amorphous HfO2 surface with an OH density of 6.7 nm⁻², reaction O-[C6H11]* + Ru(EtCp)2 → O-Ru(EtCp)* + [C6H11]EtCp (Ru(EtCp)2 = bis(ethylcyclopentadienyl)ruthenium) at a full inhibitor layer of 3-hexyne (bound by hexyne + H* → C6H11*; 2.5 per nm²), lateral cell area 1.19 nm², under 10 Pa of gas by transition-state theory on rev-vdW-DF2//r2SCAN+rVV10 (remark: not checked against measurements; an unconfirmed saddle; one patch of a glass that a learned potential made; the separated products may be too high; with estimated vibrations) -> log10 of the net turnover frequency in s⁻¹ at 150 °C, neglecting competing reactions -38.1, log10 of the net turnover frequency in s⁻¹ at 250 °C, neglecting competing reactions -31.2, log10 of the net turnover frequency in s⁻¹ at 350 °C, neglecting competing reactions -26.5
Ru (0001), bare, reaction Ru(tmm)(CO)3 → C7H5O3Ru* + H* (by C-H scission; Ru(tmm)(CO)3 = tricarbonyl(trimethylenemethane)ruthenium) at a full inhibitor layer of (dimethylamino)trimethylsilane (bound by SiMe3(NMe2) → SiC5H14N* + ½ H2; 1.9 per nm²), lateral cell area 1.57 nm², under 10 Pa of gas by transition-state theory on r2SCAN+rVV10 (remark: not checked against measurements; from a constrained structure, not a true saddle; the inhibitors move aside, over an unknown barrier; the rate leaves out the wait in a deeper state, so may be far too fast; the top may be a constrained point on the way into the layer; with estimated vibrations) -> log10 of the net turnover frequency in s⁻¹ at 150 °C, neglecting competing reactions -12.5, log10 of the net turnover frequency in s⁻¹ at 250 °C, neglecting competing reactions -10.4, log10 of the net turnover frequency in s⁻¹ at 350 °C, neglecting competing reactions -9.0
bare Cu(111), reaction AlMe2(OiPr) → C5H12AlO* + H* (by C-H scission; AlMe2(OiPr) = isopropoxodimethylaluminium) at a full inhibitor layer of acetic acid (bound by AcOH → C2H3O2* + ½ H2; 6.7 per nm²), less one molecule per cell,, 1.48 nm² cell, gas at 10 Pa by transition-state theory on rev-vdW-DF2//r2SCAN+rVV10 (remark: not checked against measurements; assumes that the H is carried off; the inhibitors move aside, over an unknown barrier; with estimated vibrations) -> log10 of the net turnover frequency in s⁻¹ at 150 °C, neglecting competing reactions -7.4, log10 of the net turnover frequency in s⁻¹ at 250 °C, neglecting competing reactions -6.3, log10 of the net turnover frequency in s⁻¹ at 350 °C, neglecting competing reactions -5.5
amorphous WO3 with 4.1 OH per nm² (a model of tungsten's native oxide), reaction O-[C5H13O2Si]* + Hf(NMe2)4 → O-Hf(NMe2)3* + [C5H13O2Si]NMe2 (Hf(NMe2)4 = tetrakis(dimethylamido)hafnium) at a full inhibitor layer of trimethoxy(propyl)silane (bound by Si(nPr)(OMe)3 + H* → SiC5H13O2* + CH4O; 2.0 per nm²), 1.46 nm² cell, gas at 10 Pa by transition-state theory on optB88-vdW//r2SCAN+rVV10 (remark: not checked against measurements; from a constrained structure, not a true saddle; its electronic state is in doubt; one patch of a glass that a learned potential made; with estimated vibrations) -> log10 of the net turnover frequency in s⁻¹ at 150 °C, neglecting competing reactions -26.0, log10 of the net turnover frequency in s⁻¹ at 250 °C, neglecting competing reactions -22.1, log10 of the net turnover frequency in s⁻¹ at 350 °C, neglecting competing reactions -19.5
amorphous SiO2 surface with an OH density of 4.1 nm⁻², reaction [C2H3O2]* + Zr(NMe2)4 → NMe2* + [C2H3O2]Zr(NMe2)3 (Zr(NMe2)4 = tetrakis(dimethylamido)zirconium) at a full inhibitor layer of acetic acid (bound by AcOH + OH* → C2H3O2* + H2O; 3.4 per nm²), lateral cell area 1.45 nm², under 10 Pa of gas by transition-state theory on rev-vdW-DF2//r2SCAN+rVV10 (remark: not checked against measurements; from a constrained structure, not a true saddle; one patch of a glass that a learned potential made; the slab has a lower form; with estimated vibrations) -> log10 of the net turnover frequency in s⁻¹ at 150 °C, neglecting competing reactions -0.3, log10 of the net turnover frequency in s⁻¹ at 250 °C, neglecting competing reactions -1.3, log10 of the net turnover frequency in s⁻¹ at 350 °C, neglecting competing reactions -1.9
amorphous Al2O3 with 7.2 OH per nm², reaction aniline → NHPh* + H* (by N-H scission), 1.11 nm² cell, gas at 10 Pa by transition-state theory on ωB97M-V//r2SCAN+rVV10 (remark: r2SCAN+rVV10 missed its lab check on sticking probabilities; one patch of a glass that a learned potential made; other bonds change too; the product can fall back, so it assumes a further step that takes 1 s; the slab has a lower form; with estimated vibrations) -> log10 of the net turnover frequency in s⁻¹ at 150 °C, neglecting competing reactions -8.2, log10 of the net turnover frequency in s⁻¹ at 250 °C, neglecting competing reactions -7.1, log10 of the net turnover frequency in s⁻¹ at 350 °C, neglecting competing reactions -8.0, log10 of the net turnover frequency in s⁻¹ at 450 °C, neglecting competing reactions -8.9
amorphous TiO2 surface with an OH density of 4.1 nm⁻², reaction C6H6N* + H* → aniline at a full inhibitor layer of aniline (bound by aniline + OH* → C6H6N* + H2O; 2.7 per nm²), lateral cell area: 1.46 nm² by transition-state theory on optB88-vdW//r2SCAN+rVV10 (remark: r2SCAN+rVV10 missed its lab check on layers' densities and losses; one patch of a glass that a learned potential made; the loss may only thin the layer) -> log10 of the net turnover frequency in s⁻¹ at 150 °C, neglecting competing reactions 2.2, log10 of the net turnover frequency in s⁻¹ at 250 °C, neglecting competing reactions 5.2, log10 of the net turnover frequency in s⁻¹ at 350 °C, neglecting competing reactions 7.3, log10 of the net turnover frequency in s⁻¹ at 450 °C, neglecting competing reactions 8.7
bare Mo(110), reaction MoOCl4 → MoOCl3* + Cl* at a full inhibitor layer of bis(dimethylamino)dimethylsilane (bound by SiMe2(NMe2)2 → SiC6H17N2* + ½ H2; 2.0 per nm²), 1.54 nm² cell, gas at 10 Pa by transition-state theory on optB88-vdW//r2SCAN+rVV10 (remark: not checked against measurements; a product has no bond to the surface, and might desorb; an upper limit; the adsorbed precursor is ionized, so this holds only at about one per cell; the inhibitors move aside, over an unknown barrier; with estimated vibrations) -> log10 of the net turnover frequency in s⁻¹ at 250 °C, neglecting competing reactions 4.2, log10 of the net turnover frequency in s⁻¹ at 400 °C, neglecting competing reactions 4.1, log10 of the net turnover frequency in s⁻¹ at 550 °C, neglecting competing reactions 4.0
clean (100)-oriented TiN surface, reaction [C6H6N]* + Ru(tmm)(CO)3 → [C6H6N]Ru(tmm)(CO)2* + CO (Ru(tmm)(CO)3 = tricarbonyl(trimethylenemethane)ruthenium) at a full inhibitor layer of aniline (bound by aniline → C6H6N* + ½ H2; 4.5 per nm²), lateral cell area 1.78 nm², under 10 Pa of gas by transition-state theory on r2SCAN+rVV10 (remark: not checked against measurements; from a constrained structure, not a true saddle; its electronic state is in doubt; the final products' energy is unknown; with estimated vibrations) -> log10 of the net turnover frequency in s⁻¹ at 150 °C, neglecting competing reactions -65.5, log10 of the net turnover frequency in s⁻¹ at 250 °C, neglecting competing reactions -53.5, log10 of the net turnover frequency in s⁻¹ at 350 °C, neglecting competing reactions -45.2
W (110), bare, reaction Zr(NMe2)4 → C8H23N4Zr* + H* (by C-H scission; Zr(NMe2)4 = tetrakis(dimethylamido)zirconium) at a full inhibitor layer of aniline (bound by aniline → C6H6N* + ½ H2; 2.0 per nm²), lateral cell area 1.48 nm², under 10 Pa of gas by transition-state theory on r2SCAN+rVV10 (remark: not checked against measurements; assumes that the H is carried off; its electronic state is in doubt; with estimated vibrations) -> log10 of the net turnover frequency in s⁻¹ at 150 °C, neglecting competing reactions 0.3, log10 of the net turnover frequency in s⁻¹ at 250 °C, neglecting competing reactions -1.1, log10 of the net turnover frequency in s⁻¹ at 350 °C, neglecting competing reactions -2.1
amorphous MoO3, OH coverage 4.1 nm⁻² (native MoOx model), reaction O-[C3H9Si]* + MoO2Cl2 → O-MoOCl2(O[C3H9Si])* at a full inhibitor layer of (dimethylamino)trimethylsilane (bound by SiMe3(NMe2) + H* → SiC3H9* + C2H7N; 2.7 per nm²), less one molecule per cell,, lateral cell area 1.46 nm², under 10 Pa of gas by transition-state theory on r2SCAN+rVV10 (remark: not checked against measurements; from a constrained structure, not a true saddle; one patch of a glass that a learned potential made; the product can fall back, so it assumes a further step that takes 1 s; with estimated vibrations) -> log10 of the net turnover frequency in s⁻¹ at 250 °C, neglecting competing reactions -15.0, log10 of the net turnover frequency in s⁻¹ at 400 °C, neglecting competing reactions -13.4, log10 of the net turnover frequency in s⁻¹ at 550 °C, neglecting competing reactions -13.5
amorphous Si3N4 with 4.3 NH2 and 4.3 NH per 100 Å² of surface, reaction N-H* + SiH3(NiPr2) → N-SiH2(NiPr2)* + H2 (SiH3(NiPr2) = (diisopropylamino)silane), lateral cell area 1.16 nm², under 10 Pa of gas by transition-state theory on rev-vdW-DF2//r2SCAN+rVV10 (remark: this method missed its lab check on sticking probabilities; a lower path may exist; its edge-sharing tetrahedra may be unusually reactive; one patch of a glass that a learned potential made; the slab has a lower form; with estimated vibrations) -> log10 of the net turnover frequency in s⁻¹ at 150 °C, neglecting competing reactions -10.8, log10 of the net turnover frequency in s⁻¹ at 250 °C, neglecting competing reactions -9.3, log10 of the net turnover frequency in s⁻¹ at 350 °C, neglecting competing reactions -8.3, log10 of the net turnover frequency in s⁻¹ at 450 °C, neglecting competing reactions -7.6
hydroxylated m-ZrO2(-111), bridging OH coverage 4.5 nm⁻², reaction C2H5O* → C2H4 + O* + H* at a full inhibitor layer of ethanol (bound by EtOH + OH* → C2H5O* + H2O; 4.5 per nm²), lateral cell area: 1.33 nm² by transition-state theory on rev-vdW-DF2//r2SCAN+rVV10 (remark: r2SCAN+rVV10 missed its lab check on layers' densities and losses) -> log10 of the net turnover frequency in s⁻¹ at 150 °C, neglecting competing reactions -6.7, log10 of the net turnover frequency in s⁻¹ at 250 °C, neglecting competing reactions -3.0, log10 of the net turnover frequency in s⁻¹ at 350 °C, neglecting competing reactions -0.5, log10 of the net turnover frequency in s⁻¹ at 450 °C, neglecting competing reactions 1.4
clean (110)-oriented NiAl surface, reaction aniline → NHPh* + H* (by N-H scission), lateral cell area 0.92 nm², under 10 Pa of gas by transition-state theory on r2SCAN+rVV10 (remark: this method missed its lab check on sticking probabilities; assumes that the H is carried off) -> log10 of the net turnover frequency in s⁻¹ at 150 °C, neglecting competing reactions 1.2, log10 of the net turnover frequency in s⁻¹ at 250 °C, neglecting competing reactions 0.9, log10 of the net turnover frequency in s⁻¹ at 350 °C, neglecting competing reactions 0.7, log10 of the net turnover frequency in s⁻¹ at 450 °C, neglecting competing reactions 0.6